| Formula | Case | Method | Remark | Isotropic ¹⁷⁷Hf hyperfine coupling a [MHz] | Axial ¹⁷⁷Hf hyperfine coupling b (A∥ = a + 2b) [MHz] |
|---|---|---|---|---|---|
| baddeleyite-type hafnium oxide | carbon–lutetium defect pair (CO–LuHf), charge 0, spin 1/2, on the O site with 3 Hf at a mean 2.08 Å, about C1 symmetry, nucleus: Hf with 7 O at 2.04 to 2.24 Å, 3.14 Å from the atom with the most spin | HSE06 hybrid DFT | the isotropic part lacks core polarization | 24.2 | 1.67 |